Calculated properties

transition-state theory on HSE06-D3(BJ)//r2SCAN+rVV10 run on 2×1 reconstruction of the clean Si(001) surface, reaction PH3(g) → PH2* + H* (dissociative adsorption; PH2 goes to the Si atom and H to the Ge atom) at the two atoms of one dimer (bare Si and bare Ge), A = 2.36 nm² per surface cell (remark: r2SCAN+rVV10 missed its lab check on barriers) finished: log10 of the rate constant of crossing the barrier in s⁻¹ (from the adsorbed state, 1000 °C) = 8.9
transition-state theory on HSE06-D3(BJ)//r2SCAN+rVV10 with a ωB97M-V cluster correction run on Si(111), with one H on each top Si atom, etch step (*Si)SiF3 + HF(g) + H2O(g) → *SiH + H2O(g) + SiF4(g) (HF breaking the last Si-Si back bond, with H2O as the proton's relay; once the site has reacted with 2 HF), 1.15 nm² cell (remark: r2SCAN+rVV10 missed its lab check on barriers; a lower path may exist) finished: log10 of the rate constant of crossing the barrier in s⁻¹ (from the adsorbed state, 25 °C) = -7.3, log10 of the rate constant of crossing the barrier in s⁻¹ (from the adsorbed state, 250 °C) = 1.2, log10 of the rate constant of crossing the barrier in s⁻¹ (from the adsorbed state, 600 °C) = 5.6
transition-state theory on rev-vdW-DF2//r2SCAN+rVV10 run on clean Si0.5Ge0.5(001)-(2×1) surface, pseudomorphically strained to Si (−2.0% strain), reaction Al (adatom) + Si (top layer) → Al (top layer) + Si (adatom) (an adatom's exchange into the top layer), A = 2.36 nm² per surface cell (remark: not checked against measurements; one random arrangement of the alloy) finished: log10 of the rate constant of crossing the barrier in s⁻¹ (400 °C) = 5.1, log10 of the rate constant of crossing the barrier in s⁻¹ (600 °C) = 7.0, log10 of the rate constant of crossing the barrier in s⁻¹ (800 °C) = 8.1, log10 of the rate constant of crossing the barrier in s⁻¹ (1000 °C) = 8.9
transition-state theory on rev-vdW-DF2//r2SCAN+rVV10 run on otherwise H-terminated Ge(110), reaction CH3* + H* → CH4(g) (recombinative desorption) at two bonded surface atoms (Ge-CH3 and Ge-H), A = 1.36 nm² per surface cell (remark: r2SCAN+rVV10 missed its lab check on barriers; a higher saddle may lie on the way; the surface rearranged as it relaxed) finished: log10 of the rate constant of crossing the barrier in s⁻¹ (300 °C) = -6.1, log10 of the rate constant of crossing the barrier in s⁻¹ (400 °C) = -3.2, log10 of the rate constant of crossing the barrier in s⁻¹ (500 °C) = -1.0
transition-state theory on r2SCAN+rVV10 run on otherwise H-covered Si(001) with a (2×1) reconstruction, reaction SiH2Cl2(g) → SiH2Cl* + Cl* (dissociative adsorption; SiH2Cl goes to the Sn atom and Cl to the Si atom) at the two atoms of one dimer (bare Si and bare Sn), A = 2.36 nm² per surface cell (remark: this method missed its lab check on barriers; a barrierless path may exist) finished: log10 of the rate constant of crossing the barrier in s⁻¹ (from the adsorbed state, 800 °C) = 10.3, log10 of the rate constant of crossing the barrier in s⁻¹ (from the adsorbed state, 1000 °C) = 10.5
transition-state theory on ωB97M-V//r2SCAN+rVV10 with a CCSD(T) cluster correction run on hydroxylated α-cristobalite SiO2(101) with 4.9 single silanols per nm², reaction O-H* + SiCl4 → O-SiCl3* + HCl (first ligand exchange), A = 1.63 nm² per surface cell (remark: r2SCAN+rVV10 missed its lab check on barriers) finished: log10 of the rate constant of crossing the barrier in s⁻¹ (from the adsorbed state, 300 °C) = 2.8, log10 of the rate constant of crossing the barrier in s⁻¹ (from the adsorbed state, 400 °C) = 4.1
transition-state theory on rev-vdW-DF2//r2SCAN+rVV10 run on Cl-covered Pt(111) (0.9 Cl atoms per nm² on the terrace), etch step *Pt + *Cl → PtCl(g) (the Pt is an adatom, and takes Cl from the terrace), surface area of 1.07 nm² per cell (remark: not checked against measurements; its electronic state is in doubt; the products lie above the transition state; the saddle may be that of another motion) finished: log10 of the rate constant of crossing the barrier in s⁻¹ (25 °C) = 10.8, log10 of the rate constant of crossing the barrier in s⁻¹ (250 °C) = 11.8, log10 of the rate constant of crossing the barrier in s⁻¹ (600 °C) = 12.3
transition-state theory on HSE06-D3(BJ)//r2SCAN+rVV10 run on β-Si3N4(0001) with 6.0 × 10¹⁴ OH/cm² and 6.0 × 10¹⁴ NH/cm², etch step (*N)2SiF2 + HF(g) + NH3(g) → (*N)SiF3 + *NH + NH3(g) (HF breaking the Si-N back bond, with NH3 as the proton's relay; once the site has reacted with 1 HF; the site also has a dative bond to *NH2), simulation cell of 1.50 nm² (remark: r2SCAN+rVV10 missed its lab check on barriers; a higher saddle may lie on the way; a lower adsorbed state, with the proton already passed, may exist; a lower path may exist; a proton is already shared or passed in the adsorbed state; the saddle covers only a later part of the step; the surface is metastable, as it has a lower form) finished: log10 of the rate constant of crossing the barrier in s⁻¹ (from the adsorbed state, 25 °C) = -17.0, log10 of the rate constant of crossing the barrier in s⁻¹ (from the adsorbed state, 250 °C) = -4.3, log10 of the rate constant of crossing the barrier in s⁻¹ (from the adsorbed state, 600 °C) = 2.5
transition-state theory on ωB97M-V//r2SCAN+rVV10 run on AlN(10-10), with one NH2 on each top Al and one H on each top N, reaction N-AlMe(OiPr)* + NH3 → N-Al(NH2)(OiPr)* + CH4 (co-reactant's ligand exchange; following N-H* + AlMe2(OiPr) → N-AlMe(OiPr)* + CH4; the grafted Al is bonded to one N and one NH2 of the surface), 0.93 nm² cell (remark: r2SCAN+rVV10 missed its lab check on barriers; a lower path may exist) finished: log10 of the rate constant of crossing the barrier in s⁻¹ (from the adsorbed state, 300 °C) = -6.2, log10 of the rate constant of crossing the barrier in s⁻¹ (from the adsorbed state, 400 °C) = -3.3
transition-state theory on rev-vdW-DF2//r2SCAN+rVV10 run on Cl-covered Re(0001) (1.0 Cl atoms per nm² on the terrace), etch step *Re + *Cl → ReCl(g) (the Re is an adatom, and takes Cl from the terrace), surface area of 1.05 nm² per cell (remark: not checked against measurements; the products lie above the transition state) finished: log10 of the rate constant of crossing the barrier in s⁻¹ (25 °C) = 2.9, log10 of the rate constant of crossing the barrier in s⁻¹ (250 °C) = 7.3, log10 of the rate constant of crossing the barrier in s⁻¹ (600 °C) = 9.6
transition-state theory on HSE06-D3(BJ)//r2SCAN+rVV10 run on monoclinic HfO2(001) after amination, with 3.8 bridging NH2 and 3.8 bridging OH per nm², etch step *Hf + *OH + HF(g) + NH3(g) → *Hf-F + H2O(g) + NH3(g) (HF turning OH into H2O, with NH3 as the proton's relay), surface area of 1.06 nm² per cell (remark: not checked against measurements; the barrier may be largely the molecule's release from another site; the products lie above the transition state; the surface is metastable, as it has a lower form) finished: log10 of the rate constant of crossing the barrier in s⁻¹ (from the adsorbed state, 25 °C) = 2.6, log10 of the rate constant of crossing the barrier in s⁻¹ (from the adsorbed state, 250 °C) = 6.9, log10 of the rate constant of crossing the barrier in s⁻¹ (from the adsorbed state, 600 °C) = 9.2
transition-state theory on HSE06-D3(BJ)//r2SCAN+rVV10 run on amorphous InGaZnO4 with 6.9 OH/nm², reaction O-GaMe2* + H2O → O-GaMe(OH)* + CH4 (co-reactant's ligand exchange; following O-H* + GaMe3 → O-GaMe2* + CH4; the grafted Ga is bonded to two O of the surface), A = 1.16 nm² per surface cell (remark: r2SCAN+rVV10 missed its lab check on barriers; a lower path may exist; one patch of a glass that a learned potential made; other bonds change too; the barrier may be largely the molecule's release from another site) finished: log10 of the rate constant of crossing the barrier in s⁻¹ (from the adsorbed state, 400 °C) = 2.2